| Formula | Space group | Method | Mean Ca–neighbor distance (15 nearest neighbors) [angstrom] |
|---|---|---|---|
| SrCa3Pd4In2 | P1 | r2SCAN | 3.447 |
| Sr3CaPd4In2 | P1 | r2SCAN | 3.509 |